First-principles data

We ran rev-vdW-DF2//r2SCAN+rVV10 on the reaction Si2H6(g) → Si2H5* + H* (dissociative adsorption) at neighbouring atoms of two dimers in one row (bare Ge and bare Ge) on clean Si(001)-(2×1) (2.36 nm² cell) (remark: r2SCAN+rVV10 missed its lab check on barriers; a state with two lone dangling bonds may have a lower, spin-polarized form) and found that its surface reaction barrier from the adsorbed reactant, E_act is 0.55 eV, its ΔE‡ measured from the infinitely separated reactants is -0.02 eV, its backward reaction barrier is 1.27 eV and its overall kinetic barrier (largest cumulative energy climb between any state and a later one) is 0.55 eV.

When Co on Al's site in RhAl (Pm-3m) is calculated with PBEsol + defect scattering theory (remark: not checked against measurements; may not be converged with the cell's size; the functionals differ widely), the dρ_0/dc (c → 0) is 14.6 μΩ cm per at.%.

We ran rev-vdW-DF2//r2SCAN+rVV10 on the reaction O-[C3H9Si]* + MoCl5 → O-MoCl4* + [C3H9Si]Cl at a full inhibitor layer of (dimethylamino)trimethylsilane (bound by SiMe3(NMe2) + H* → SiC3H9* + C2H7N; 3.9 per nm²) on a-Ta2O5 (4.7 OH/nm²) (1.27 nm² cell) (remark: not checked against measurements; one patch of a glass that a learned potential made; other bonds change too; the slab has a lower form) and found that its ΔE_rxn (separated reactants → adsorbed products) is 1.65 eV and its reaction energy from the separated reactants to the separated products is -0.80 eV.

When monoclinic (P21/c) ZrO2 with B on 12.5% of the cation sites and compensating vacancies on 3.12% of the O sites (stress-free, one quasi-random Zr28B4O62 cell) is calculated with DFT (r2SCAN) (remark: not checked against measurements), the direction-averaged optical permittivity is 4.52.

We ran PBE0-D3(BJ)/SMD//B3LYP-D4 with no outer waters on the aqueous conversion of [WO(C6H4O2)(OH)2(H2O)] (distorted octahedral, singlet, ligand bound by 2 phenolic O) to [WO(C6H4O2)(OH)2] (square pyramidal, singlet, ligand bound by 2 phenolic O) (balanced by liquid water; ligand, in any protonation state: catecholate) (remark: not checked against measurements) and found that its ΔG° at 25 °C is 10.1 kJ/mol.

We ran DFT (r2SCAN) on interstitial H in amorphous In-Ga-Zn oxide (In:Ga:Zn = 1:1:2) (remark: a learned potential made the glass; not checked against measurements; the RPA puts such levels lower in energy; some of its traps are shallow in r2SCAN, and may ionise in a larger cell) and found that its standard deviation over samples of the +1/-1 transition level, between each charge's most stable site is 0.21 eV.

When silicon-doped Pca2_1 ZrO2 (6.25% of cation sites) with the dopants filling neighbouring cation planes perpendicular to the polar c axis successively (stress-free, Zr30Si2O64 cell) is calculated with DFT (PBEsol) (remark: not checked against measurements), the a-axis length is 5.285 Å, the b is 5.029 Å and the c is 5.052 Å.

We ran ωB97M-V/SMD//B3LYP-D4 with 12 explicit outer waters on the aqueous half-reaction [MoO2F2(OH)(H2O)]⁻ + H⁺ + e⁻ ⇌ [MoOF2(OH)2]⁻ + H2O (remark: the method's mean absolute error on like measurements is 0.19 V) and found that its standard half-cell reduction potential versus SHE is 0.37 V.

When a freestanding Hf0.5Zr0.5O2 membrane with (010) faces and 8 cation layers, derived from the polar oIII polymorph (Pca2_1) (polar axis c, Hf and Zr in alternate planes, with 2 H2O taken up on each face per 27 Å² cell) is calculated with LDA on r2SCAN+rVV10 geometries (remark: not checked against measurements; sensitive to the arrangement of H), the magnitude of the vacuum potential step across the slab is 0.00 eV.

When an In atom (bonded to 6 O; 3.00 Å from the defect) at an O vacancy holding two H (charge +2; as one H on metal and a hydroxyl; the missing O was bonded to 2 In, 1 Ga and 1 Zn; nearest metals Ga at 1.9 Å, Zn at 2.1 Å, In at 2.3 Å, In at 2.5 Å and Zn at 3.3 Å) in amorphous InGaZnO4 (cooled at 3 K/ps) is calculated with HSE06 on r2SCAN geometries (remark: such values missed their lab check, which had only other elements; a learned potential made the glass), the ¹¹⁵In nuclear quadrupole coupling constant (C_Q) is 258 MHz.

We ran r2SCAN+rVV10 on the reaction AsH2C(CH3)3(g) → AsHC(CH3)3* + H* (dissociative adsorption; AsHC(CH3)3 goes to the In atom and H to the P atom) at two bonded surface atoms (bare In and bare P) on bare (110) face of InP (1.47 nm² cell) and found that its zero-point energy correction to the activation barrier from the adsorbed state is -0.10 eV, its ZPE(TS) − ZPE(separated reactants) is -0.09 eV, its ΔE_ZPE for reactant adsorption before reaction is 0.01 eV and its zero-point correction to the reaction energy (from the separated reactants to the product) is 0.01 eV.

We ran HSE06-D3(BJ)//r2SCAN+rVV10 on the etch reaction ZrF4(s) + 3 NH3(g) → ZrF(NH2)3(g) + 3 HF(g) of bulk ZrF4 (C2/c) (remark: only r2SCAN+rVV10 has a lab check's verdict) and found that its net reaction energy per atom removed is 5.92 eV.